low-density amorphous InGaZnO4 (4.75 g/cm³), In atom (neighbours O at 2.10, 2.20, 2.21 and 2.22 Å; nearest metal Ga at 3.07 Å; 3.54 Å from the defect) with the most spin in its sphere at interstitial H (charge 0; as a hydroxyl; nearest metals Ga at 2.4 Å, Zn at 2.6 Å, In at 2.7 Å, Ga at 3.2 Å and Zn at 3.2 Å) / HSE06 on r2SCAN geometries (remark: a learned potential made the glass; it may ionize in a larger cell) / net s spin on the atom (in its PAW sphere): 0.228 electrons / net p spin on the atom (in its PAW sphere): 0.090 electrons / net d spin on the atom (in its PAW sphere): 0.001 electrons